[r2SCAN meta-GGA] AuYCaSi₃ (#69): B0 = 92 GPa
[r2SCAN meta-GGA] In₄PtSc₅ (#123): B0 = 79 GPa
[r²SCAN+rVV10] CeNa₂Br₆ (#148): B0 = 13 GPa
[r2SCAN meta-GGA] Zn₂CoNb (#216): B0 = 152 GPa
[r2SCAN meta-GGA] AgCuSr₂As₂ (#187): B0 = 59 GPa
[r2SCAN meta-GGA] SnCuLi₂ (#216): B0 = 58 GPa
[r2SCAN meta-GGA] RhYLaGe (#38): B0 = 78 GPa
[r2SCAN meta-GGA] SnKPS₄ (#14): B0 = 10 GPa
[r2SCAN meta-GGA] In₃Zr₃Sc₂ (#47): B0 = 84 GPa
[r2SCAN meta-GGA] Ga₄Co₂Zr₃ (#174): B0 = 139 GPa
[r2SCAN meta-GGA] Sn₂In₃Ba (#12): B0 = 36 GPa
[r2SCAN meta-GGA] Zn₃Cu₂Zr (#191): B0 = 132 GPa
[r2SCAN meta-GGA] Ba2Rh3IrGe4 (P-4m2): B0 = 73 GPa
[r²SCAN+rVV10] SnAu₂SrS₄ (#23): B0 = 33 GPa
[r2SCAN meta-GGA] Al₄NiSc₂Ge₂ (#139): B0 = 104 GPa
[r2SCAN meta-GGA] Zr₂La₂O₅Se₂ (#139): B0 = 112 GPa
[r2SCAN meta-GGA] SrLi₂GeS₄ (#121): B0 = 45 GPa
[r2SCAN meta-GGA] Ru₂MgP₂ (#139): B0 = 173 GPa
[r2SCAN meta-GGA] Ca2Au2InAl3 (Cm): B0 = 72 GPa
[r2SCAN meta-GGA] Pd₂TaTi (#123): B0 = 193 GPa
[r2SCAN meta-GGA] PdRh₂ScB (#123): B0 = 200 GPa
[r2SCAN meta-GGA] BiAg₄Mg₅ (#123): B0 = 62 GPa
[r2SCAN meta-GGA] TaMo2 (Cmcm): B0 = 252 GPa
[r2SCAN meta-GGA] MnTaB₄ (#191): B0 = 202 GPa
[r2SCAN meta-GGA] Al₄AgCa (#63): B0 = 72 GPa
[r2SCAN meta-GGA] Nb3AsP6O24 (R3): B0 = 53 GPa
[r²SCAN+rVV10] MoO3 (Pc): B0 = 42 GPa
[r2SCAN meta-GGA] Zn₃Pt₂Mg₂ (#12): B0 = 94 GPa
[r2SCAN meta-GGA] SnBeN₂ (#122): B0 = 169 GPa
[r2SCAN meta-GGA] Cu₂CaGeS₄ (#121): B0 = 64 GPa
[r2SCAN meta-GGA] SnZnO₃ (#167): B0 = 192 GPa
[r²SCAN+rVV10] K2AgCaCl5 (Cmc21): B0 = 25 GPa